Relaxed structures from a DFT study of Ni on Ga's site at the P core of the 30° Shockley partial in GaP (F-43m)

They can include metastable forms and reference structures, such as a clean host or a free molecule. Learned potentials proposed many of the starting structures, and made any amorphous part.

The defect in the dipole's cell (Ga287NiP288, charge -1), relaxed in r2SCAN:
576
Lattice="20.6184 -18.908 0.9328 19.5518 18.908 -0.8187 0 0 15.4207" pbc="T T T"
P 12.012 9.028 -0.356
Ga 27.618 9.836 -0.271
P 16.513 5.872 -0.188
Ga 18.746 6.66 -0.152
Ga 25.436 6.675 -0.196
P 18.733 9.023 -0.16
P 25.409 9.032 -0.197
Ga 14.255 9.811 -0.232
Ga 20.962 9.812 -0.152
P 14.286 12.181 -0.202
Ga 23.279 3.529 -0.096
P 23.218 5.888 -0.147
P 20.972 12.173 -0.115
Ga 16.528 12.964 -0.127
Ga 23.195 12.965 -0.14
P 23.224 15.324 -0.064
Ga 21.173 0.382 0.041
P 16.596 15.327 -0.042
Ga 18.838 16.131 -0.014
Ga 25.828 -2.747 0.226
Ga 12.509 -2.834 0.314
P 30.428 -3.45 0.385
Ga 10.309 -6.04 0.458
Ga 30.41 -5.839 0.475
P 10.345 -3.732 0.471
P 8.069 -6.733 0.581
Ga 5.879 -2.774 0.702
Ga 32.696 -2.703 0.825
P 5.927 -0.403 0.837
Ga 3.776 0.422 0.933
P 39.648 -0.408 1.064
Ga 37.444 0.394 1.121
P 32.87 -0.356 1.23
P 4.055 2.774 1.158
Ga 6.325 3.545 1.219
P 6.382 5.907 1.315
Ga 33.163 3.605 1.443
P 33.198 5.955 1.48
Ga 8.648 6.637 1.476
Ga 10.895 9.848 1.547
P 10.974 2.661 1.586
P 30.951 2.888 1.609
P 13.152 5.872 1.64
Ga 28.756 6.733 1.613
P 28.74 9.079 1.636
P 9.201 -0.598 1.669
Ga 13.192 3.502 1.701
P 26.556 5.903 1.723
Ga 15.388 6.662 1.726
P 15.382 9.029 1.709
Ga 24.297 9.812 1.739
P 17.7 2.737 1.821
P 24.401 2.747 1.835
Ga 19.927 3.521 1.838
Ga 26.611 3.541 1.774
P 19.873 5.881 1.785
Ga 22.098 6.667 1.78
P 22.075 9.026 1.773
Ga 17.617 9.813 1.765
P 17.638 12.177 1.802
P 24.295 12.169 1.772
Ga 19.87 12.967 1.823
P 28.888 -0.391 1.88
Ga 11.322 0.327 1.949
Ga 24.531 0.388 1.932
P 19.924 15.329 1.906
Ga 22.153 16.132 1.891
P 15.595 -0.412 1.993
P 22.32 -0.404 1.968
Ga 17.815 0.382 1.966
P 18.01 -16.143 2.123
Ga 20.234 -15.346 2.091
P 20.234 -3.545 2.106
Ga 15.771 -2.764 2.135
Ga 22.456 -2.761 2.106
P 20.296 -12.984 2.166
Ga 15.862 -12.181 2.225
Ga 22.528 -12.198 2.174
P 22.55 -9.835 2.201
Ga 24.787 -9.053 2.242
Ga 18.088 -9.045 2.206
P 18.067 -6.687 2.19
P 24.779 -6.69 2.216
Ga 20.29 -5.903 2.171
P 26.975 -3.537 2.194
Ga 29.207 -2.71 2.235
Ga 30.941 0.629 2.24
P 15.866 -9.826 2.251
Ga 13.614 -5.931 2.279
Ga 27.016 -5.899 2.284
P 13.58 -3.584 2.254
Ga 9.196 -2.882 2.328
P 29.282 -9.88 2.379
Ga 11.415 -9.067 2.377
P 11.4 -6.719 2.406
P 31.535 -6.675 2.436
Ga 6.958 -5.955 2.523
Ga 33.787 -5.917 2.647
P 6.978 -3.607 2.579
P 33.841 -3.553 2.733
Ga 7.223 0.391 2.659
Ga 36.107 -2.78 2.827
P 2.742 -0.407 2.868
Ga 0.543 0.401 2.922
P 36.341 -0.42 3.03
Ga 34.148 0.362 3.127
P 7.494 2.715 3.134
P 34.247 2.754 3.328
Ga 9.787 3.422 3.446
P 9.775 5.82 3.443
Ga 32.094 6.726 3.429
Ga 29.884 3.698 3.548
P 29.855 6.021 3.541
Ga 12.011 6.65 3.544
P 12.015 9.034 3.502
Ga 14.256 9.82 3.625
Ga 27.631 9.838 3.583
P 14.34 2.732 3.682
P 27.724 2.758 3.695
Ga 16.574 3.52 3.735
P 16.521 5.882 3.671
P 23.223 5.889 3.705
Ga 18.753 6.666 3.706
Ga 25.441 6.682 3.656
P 18.738 9.029 3.695
P 25.415 9.04 3.656
Ga 20.967 9.816 3.705
P 14.28 12.19 3.656
P 20.982 12.179 3.74
Ga 16.523 12.967 3.732
Ga 23.207 12.971 3.716
Ga 27.8 0.375 3.823
P 21.064 2.742 3.775
Ga 23.28 3.529 3.755
P 16.579 15.329 3.824
P 23.262 15.335 3.79
Ga 18.819 16.129 3.846
P 18.981 -0.403 3.89
P 25.605 -0.405 3.898
Ga 14.468 0.38 3.919
Ga 21.191 0.385 3.878
P 21.332 -16.139 4.013
Ga 23.571 -15.342 4.024
Ga 19.11 -2.759 4.023
P 12.236 -0.424 4.04
Ga 16.902 -15.348 4.068
P 16.96 -12.983 4.138
P 23.641 -12.98 4.105
Ga 19.183 -12.196 4.102
P 19.198 -9.834 4.13
Ga 21.427 -9.049 4.126
P 21.411 -6.689 4.107
Ga 16.952 -5.907 4.119
Ga 23.643 -5.908 4.129
P 16.901 -3.55 4.058
P 23.588 -3.549 4.056
Ga 25.817 -2.756 4.088
Ga 25.886 -12.199 4.165
P 25.916 -9.832 4.183
Ga 14.759 -9.053 4.194
P 14.739 -6.702 4.191
P 28.174 -6.672 4.235
P 30.443 -3.447 4.235
Ga 12.445 -2.771 4.158
P 12.543 -9.84 4.274
Ga 28.165 -9.054 4.281
Ga 10.263 -5.895 4.329
Ga 30.416 -5.837 4.327
P 10.225 -3.509 4.349
P 8.063 -6.717 4.437
Ga 5.943 -2.787 4.552
Ga 32.734 -2.735 4.667
P 6.189 -0.42 4.656
Ga 31.01 0.626 4.722
Ga 3.946 0.397 4.762
P 39.584 -0.41 4.937
Ga 37.384 0.396 5.004
P 4.09 2.761 5.002
P 33.061 -0.413 5.074
Ga 6.35 3.532 5.059
P 6.394 5.9 5.159
Ga 33.183 3.611 5.279
P 33.205 5.96 5.338
Ga 8.649 6.653 5.333
P 30.986 2.872 5.426
Ga 10.896 9.856 5.403
P 10.94 2.667 5.491
P 13.147 5.87 5.505
Ga 28.751 6.741 5.493
P 28.74 9.084 5.501
Ga 13.19 3.498 5.58
Ga 26.601 3.545 5.61
P 19.882 5.887 5.64
P 26.552 5.907 5.579
Ga 15.388 6.662 5.584
Ga 22.105 6.669 5.633
P 15.382 9.029 5.564
P 22.078 9.028 5.628
Ga 17.619 9.813 5.62
Ga 24.299 9.811 5.595
P 24.293 12.166 5.633
P 29.064 -0.341 5.725
P 17.723 2.745 5.68
P 24.393 2.748 5.69
Ga 19.944 3.528 5.695
P 17.641 12.176 5.654
Ga 19.873 12.968 5.675
Ga 22.158 16.136 5.733
P 15.671 -0.407 5.82
P 22.295 -0.405 5.831
Ga 17.871 0.389 5.803
Ga 24.498 0.388 5.809
P 19.93 15.33 5.752
Ga 20.222 -15.344 5.949
P 17.996 -16.142 5.982
P 20.291 -12.982 6.022
Ga 22.523 -12.19 6.03
Ga 20.288 -5.903 6.029
P 20.23 -3.545 5.965
P 26.997 -3.519 6.045
Ga 15.78 -2.763 5.975
Ga 22.451 -2.761 5.964
Ga 15.867 -12.177 6.082
P 15.868 -9.822 6.116
P 22.551 -9.828 6.056
Ga 18.089 -9.043 6.064
Ga 24.789 -9.045 6.098
P 18.066 -6.686 6.05
P 24.786 -6.68 6.071
Ga 13.618 -5.919 6.118
Ga 27.027 -5.887 6.136
P 13.577 -3.563 6.067
Ga 29.236 -2.678 6.083
Ga 11.191 0.365 6.06
P 29.283 -9.87 6.234
Ga 11.418 -9.072 6.203
P 11.408 -6.725 6.205
P 31.533 -6.669 6.294
Ga 6.956 -5.964 6.39
Ga 9.168 -2.876 6.401
Ga 33.784 -5.912 6.513
P 6.958 -3.618 6.472
P 33.83 -3.547 6.613
Ga 36.092 -2.768 6.695
P 2.769 -0.4 6.662
Ga 0.565 0.402 6.731
Ga 7.095 0.41 6.706
P 36.272 -0.403 6.928
Ga 34.06 0.42 7.049
P 7.462 2.742 7.011
P 9.172 -0.585 7.094
P 34.235 2.786 7.194
Ga 9.764 3.458 7.342
P 9.765 5.845 7.304
Ga 32.087 6.734 7.284
Ga 29.891 3.597 7.383
P 29.871 5.956 7.389
Ga 12.008 6.662 7.406
P 12.015 9.043 7.358
Ga 27.622 9.838 7.442
P 14.37 2.74 7.541
P 27.706 2.776 7.54
P 16.531 5.895 7.527
Ga 25.438 6.676 7.515
P 25.412 9.034 7.514
Ga 14.26 9.821 7.481
P 14.288 12.188 7.509
Ga 27.877 0.422 7.616
P 21.067 2.743 7.637
Ga 16.592 3.536 7.59
Ga 23.282 3.531 7.615
P 23.221 5.89 7.564
Ga 18.761 6.673 7.562
P 18.74 9.033 7.552
Ga 20.968 9.816 7.561
P 20.973 12.177 7.597
Ga 16.531 12.969 7.584
Ga 23.195 12.963 7.574
P 23.221 15.322 7.648
P 25.663 -0.392 7.723
Ga 21.181 0.384 7.746
P 16.597 15.33 7.67
Ga 18.84 16.132 7.699
P 18.971 -0.399 7.762
Ga 14.628 0.394 7.755
P 21.339 -16.139 7.857
Ga 16.902 -15.346 7.93
Ga 23.579 -15.343 7.865
P 16.888 -3.545 7.915
P 23.597 -3.541 7.908
Ga 19.102 -2.756 7.88
Ga 25.828 -2.746 7.935
P 12.472 -0.427 7.893
P 16.961 -12.983 7.994
P 23.643 -12.981 7.95
Ga 19.184 -12.195 7.959
Ga 25.889 -12.208 8.013
P 19.203 -9.833 7.985
P 25.916 -9.837 8.035
Ga 21.43 -9.047 7.982
P 21.417 -6.686 7.961
Ga 16.943 -5.901 7.976
Ga 23.648 -5.902 7.982
Ga 12.502 -2.791 8.015
P 12.525 -9.817 8.133
Ga 28.161 -9.051 8.136
Ga 14.745 -9.036 8.052
P 14.72 -6.676 8.053
P 28.17 -6.67 8.091
P 30.428 -3.45 8.095
Ga 10.321 -6.045 8.177
Ga 30.411 -5.838 8.185
P 10.354 -3.732 8.192
P 8.074 -6.73 8.293
Ga 5.875 -2.783 8.416
Ga 32.697 -2.703 8.536
P 5.92 -0.408 8.555
Ga 3.77 0.424 8.649
P 39.648 -0.407 8.777
Ga 37.444 0.394 8.832
P 32.87 -0.356 8.94
P 4.056 2.775 8.864
Ga 6.327 3.544 8.928
P 6.382 5.908 9.022
Ga 33.163 3.605 9.153
P 33.199 5.955 9.191
Ga 8.639 6.663 9.198
P 10.976 2.702 9.33
P 30.951 2.888 9.319
Ga 28.758 6.739 9.325
Ga 10.894 9.855 9.262
P 9.243 -0.583 9.363
Ga 13.205 3.524 9.431
P 13.158 5.89 9.357
P 26.559 5.907 9.435
Ga 15.394 6.674 9.44
P 15.386 9.038 9.422
P 28.744 9.087 9.35
P 17.721 2.748 9.543
P 24.404 2.749 9.546
Ga 26.612 3.544 9.485
P 19.882 5.89 9.499
Ga 22.106 6.674 9.492
P 22.081 9.033 9.485
Ga 17.621 9.819 9.477
Ga 24.303 9.819 9.451
P 17.641 12.182 9.514
P 24.302 12.176 9.484
Ga 19.873 12.97 9.536
P 28.887 -0.39 9.59
Ga 24.534 0.389 9.642
Ga 19.942 3.531 9.554
P 19.928 15.332 9.619
Ga 22.158 16.134 9.606
P 15.671 -0.401 9.723
P 22.323 -0.402 9.677
Ga 17.869 0.393 9.69
P 18.01 -16.144 9.833
Ga 20.233 -15.346 9.801
P 20.236 -3.544 9.815
Ga 15.78 -2.754 9.843
Ga 22.458 -2.759 9.816
Ga 11.346 0.393 9.8
P 20.296 -12.984 9.876
Ga 15.863 -12.181 9.935
Ga 22.528 -12.197 9.884
P 22.55 -9.834 9.911
Ga 18.089 -9.044 9.915
P 18.069 -6.687 9.899
P 24.779 -6.688 9.926
Ga 20.292 -5.902 9.881
P 26.974 -3.535 9.904
Ga 29.207 -2.709 9.945
P 15.868 -9.826 9.96
Ga 24.787 -9.051 9.952
Ga 13.609 -5.887 9.995
Ga 27.016 -5.898 9.994
P 13.567 -3.521 9.975
Ga 9.207 -2.867 10.048
Ga 30.94 0.629 9.95
P 29.278 -9.863 10.091
Ga 11.419 -9.057 10.093
P 11.406 -6.706 10.128
P 31.535 -6.67 10.148
Ga 6.965 -5.946 10.236
P 6.988 -3.596 10.291
Ga 33.788 -5.915 10.36
P 33.842 -3.551 10.445
Ga 7.232 0.398 10.364
Ga 36.108 -2.78 10.539
P 2.745 -0.405 10.585
Ga 0.545 0.402 10.635
P 36.34 -0.42 10.742
Ga 34.147 0.362 10.837
P 7.492 2.722 10.834
P 34.247 2.754 11.038
Ga 32.095 6.727 11.139
Ga 9.78 3.443 11.205
P 9.764 5.838 11.15
P 12.013 9.035 11.215
Ga 29.884 3.699 11.258
P 29.856 6.023 11.252
Ga 12.002 6.65 11.263
Ga 14.254 9.819 11.339
Ga 27.637 9.855 11.296
P 14.347 2.736 11.394
P 27.725 2.759 11.406
Ga 16.574 3.528 11.45
P 16.523 5.887 11.383
P 23.229 5.895 11.418
Ga 18.755 6.671 11.419
Ga 25.446 6.69 11.368
P 18.741 9.032 11.407
P 25.422 9.05 11.368
Ga 20.97 9.821 11.416
P 14.28 12.19 11.368
Ga 16.522 12.967 11.444
Ga 23.214 12.978 11.429
Ga 27.8 0.375 11.534
P 21.071 2.745 11.491
Ga 23.285 3.534 11.468
P 20.987 12.184 11.451
P 16.58 15.329 11.535
P 23.275 15.342 11.502
P 19.005 -0.402 11.615
P 25.604 -0.404 11.61
Ga 14.488 0.381 11.613
Ga 21.208 0.387 11.596
Ga 18.82 16.129 11.558
P 21.332 -16.138 11.723
Ga 23.571 -15.341 11.733
Ga 19.115 -2.759 11.733
Ga 16.903 -15.349 11.778
P 16.961 -12.984 11.846
P 23.641 -12.979 11.814
Ga 19.184 -12.196 11.812
P 19.2 -9.834 11.84
Ga 21.428 -9.049 11.836
P 21.412 -6.688 11.817
Ga 16.956 -5.905 11.828
Ga 23.643 -5.907 11.84
P 16.906 -3.551 11.766
P 23.588 -3.548 11.767
Ga 25.818 -2.755 11.799
Ga 25.885 -12.198 11.875
P 25.915 -9.83 11.892
Ga 14.759 -9.047 11.898
P 14.741 -6.695 11.891
P 28.173 -6.667 11.947
P 30.443 -3.445 11.946
Ga 12.451 -2.664 11.905
P 12.255 -0.293 11.91
P 12.546 -9.839 11.985
Ga 28.162 -9.047 11.996
Ga 10.272 -5.857 12.046
Ga 30.415 -5.835 12.039
P 10.245 -3.462 12.068
P 8.075 -6.696 12.15
Ga 5.958 -2.771 12.271
Ga 32.734 -2.734 12.378
P 6.215 -0.408 12.373
Ga 31.009 0.625 12.432
Ga 3.964 0.398 12.475
P 39.584 -0.409 12.648
Ga 37.384 0.397 12.715
P 4.086 2.763 12.711
P 33.06 -0.413 12.784
Ga 6.345 3.532 12.764
P 6.393 5.901 12.866
Ga 33.184 3.611 12.989
P 33.206 5.959 13.047
Ga 8.648 6.656 13.047
P 10.841 2.467 13.136
P 30.987 2.872 13.136
Ga 10.894 9.855 13.115
P 13.114 5.808 13.209
Ga 28.752 6.743 13.203
P 28.741 9.087 13.211
Ga 13.08 3.399 13.266
Ga 26.603 3.546 13.321
P 26.553 5.908 13.289
Ga 15.357 6.629 13.292
Ga 22.107 6.674 13.344
P 15.369 9.006 13.274
P 22.084 9.035 13.339
Ga 17.608 9.8 13.33
Ga 24.307 9.826 13.306
P 24.311 12.187 13.343
P 29.064 -0.341 13.435
P 17.72 2.742 13.391
P 24.395 2.748 13.402
Ga 19.941 3.528 13.407
P 19.883 5.888 13.351
P 17.637 12.167 13.365
Ga 19.87 12.964 13.385
Ga 22.16 16.136 13.442
P 15.676 -0.413 13.523
Ga 17.87 0.386 13.518
Ga 24.501 0.388 13.524
P 19.93 15.327 13.462
P 22.299 -0.406 13.55
P 17.997 -16.142 13.692
Ga 20.224 -15.343 13.66
P 20.291 -12.981 13.732
Ga 22.524 -12.191 13.741
Ga 20.289 -5.903 13.74
P 20.231 -3.546 13.677
Ga 15.779 -2.766 13.683
Ga 22.452 -2.762 13.676
Ga 15.868 -12.178 13.789
P 15.869 -9.823 13.819
P 22.551 -9.829 13.767
Ga 18.089 -9.043 13.773
Ga 24.789 -9.046 13.81
P 18.066 -6.686 13.76
P 24.786 -6.681 13.782
Ga 13.621 -5.921 13.818
Ga 27.026 -5.886 13.849
P 13.581 -3.572 13.771
P 26.996 -3.519 13.757
Ga 29.235 -2.678 13.794
Ni 11.135 0.312 13.766
P 29.28 -9.868 13.947
Ga 11.418 -9.067 13.911
P 11.409 -6.72 13.913
P 31.532 -6.669 14.005
Ga 6.977 -5.923 14.102
Ga 9.22 -2.749 14.113
Ga 33.782 -5.912 14.224
P 7.006 -3.566 14.189
P 33.829 -3.547 14.323
Ga 36.091 -2.768 14.405
P 2.772 -0.4 14.368
Ga 0.568 0.402 14.439
Ga 7.151 0.415 14.428
P 36.271 -0.403 14.638
P 7.441 2.753 14.721
P 9.297 -0.433 14.82
Ga 34.06 0.42 14.759
P 34.235 2.786 14.904
Ga 9.763 3.397 14.979
P 9.765 5.808 15
Ga 32.087 6.732 14.992
Ga 29.891 3.595 15.093
P 29.871 5.954 15.098
Ga 11.998 6.642 15.104
P 14.324 2.697 15.226
Ga 27.878 0.421 15.328
P 21.063 2.74 15.347
P 27.707 2.775 15.251
Ga 16.55 3.507 15.287
P 12.351 -0.531 15.426
P 25.664 -0.393 15.437
Ga 14.513 0.338 15.41
P 18.961 -0.403 15.479
P 21.34 -16.139 15.569
Ga 16.903 -15.345 15.64
Ga 23.58 -15.344 15.577
P 16.885 -3.547 15.627
P 23.597 -3.543 15.62
Ga 19.098 -2.759 15.591
P 16.961 -12.981 15.704
P 23.644 -12.982 15.661
Ga 19.184 -12.195 15.67
Ga 25.891 -12.211 15.722
P 19.202 -9.833 15.696
P 25.917 -9.839 15.746
Ga 21.43 -9.048 15.693
P 21.417 -6.687 15.673
Ga 16.942 -5.903 15.687
Ga 23.648 -5.903 15.694
P 12.525 -9.82 15.839
Ga 28.162 -9.054 15.85
Ga 14.748 -9.046 15.756
P 14.723 -6.691 15.752
P 28.17 -6.673 15.804
